nickel disilicide (space group Fm3̄m, cubic) was studied in DFT (PBEsol), where its lowest optical phonon at the zone centre (negative if imaginary) equals 310.3 cm⁻¹.

InGeS₃ (space group P3̄1m, trigonal) was studied in PET-MAD-S 1.6+D3(BJ) (machine-learned potential), where its lowest optical phonon at the zone centre (negative if imaginary) equals 41.76 cm⁻¹, its mean lattice thermal conductivity at 300 K equals 4.272 W/(m K), its lattice thermal conductivity across the c axis at 300 K equals 4.091 W/(m K), its lattice thermal conductivity along the c axis at 300 K equals 4.633 W/(m K) and its mean lattice thermal conductivity at 300 K with a single isotope of each element equals 4.311 W/(m K).

AgHg₂AlO₄ (space group I4̄2m, tetragonal) was studied in PET-OMat-S (machine-learned potential), where its lowest optical phonon at the zone centre (negative if imaginary) equals -37.38 cm⁻¹.

Within MACE-MPA-0 (machine-learned potential), BaPt2In2 (space group I4/mmm) (at 3 GPa) is found to have a lowest optical phonon at the zone centre (negative if imaginary) of 68.22 cm⁻¹.

Cs₃KAuI₂Cl (space group Pm, monoclinic) was studied in SevenNet-l3i5 (machine-learned potential), where its lowest optical phonon at the zone centre (negative if imaginary) equals 16.36 cm⁻¹.

ScZr₃O (space group Pm3̄m, cubic) was studied in DFT (PBEsol), where its lowest optical phonon at the zone centre (negative if imaginary) equals 154.3 cm⁻¹, its electron-phonon coupling constant λ equals 0.677 and its electrons' mean free path at 300 K equals 2.806 nm.

Ga₂Al₂P₃Sb (space group R3m, rhombohedral) (+6.75% shear strain between [0001] and [1-100]) was studied in DFT (PBEsol) (remark: doubtful: differences from other cells or methods may come from unequal k-meshes, smearings or other settings), where its lowest optical phonon at the zone centre (negative if imaginary) equals 43.90 cm⁻¹.

Within PET-OMat-S (machine-learned potential), Pb3SnO6 (space group R-3) is found to have a lowest optical phonon at the zone centre (negative if imaginary) of 59.62 cm⁻¹.

LuAlSi₂O₇ (space group C2, monoclinic) was studied in DFT (PBEsol), where its lowest optical phonon at the zone centre (negative if imaginary) equals 89.44 cm⁻¹, its mean electronic relative permittivity equals 3.306 and its long-wavelength refractive index (mean over directions) equals 1.818.

MoCl₆ (space group P3̄1m, trigonal) (at 2 GPa) was studied in optB86b-vdW, where its lowest optical phonon at the zone centre (negative if imaginary) equals 96.01 cm⁻¹.

In experiments on unstrained AlN (P63mc), the electronic permittivity is 4.6 and the refractive index is 2.1 (infrared). Within DFT (PBEsol), aluminum nitride (+3.38% shear strain between [0001] and [11-20]) is found to have a lowest optical phonon at the zone centre (negative if imaginary) of 234.9 cm⁻¹, a mean electronic relative permittivity of 4.571 and a long-wavelength refractive index (mean over directions) of 2.138.

Within DFT (PBEsol), Sc2PBi (space group P63/mmc) (+1% biaxial strain in the (11-20) plane) is found to have a lowest optical phonon at the zone centre (negative if imaginary) of 47.60 cm⁻¹.

Zr2TiAu (space group P4/mmm) was studied in EAM (force field), where its lowest optical phonon at the zone centre (negative if imaginary) equals 69.86 cm⁻¹.

SrLaAgIn (space group F4̄3m, cubic) was studied in DFT (PBEsol), where its lowest optical phonon at the zone centre (negative if imaginary) equals 56.70 cm⁻¹, its electron-phonon coupling constant λ equals 0.583 and its electrons' mean free path at 300 K equals 3.575 nm.

Sc₄BiSb₃ (space group Cmmm, orthorhombic) was studied in DFT (PBEsol), where its lowest optical phonon at the zone centre (negative if imaginary) equals 60.71 cm⁻¹.

Pb4SnSe5 (space group C2/m) was studied in PET-MAD-S 1.6 (machine-learned potential), where its lowest optical phonon at the zone centre (negative if imaginary) equals 29.02 cm⁻¹.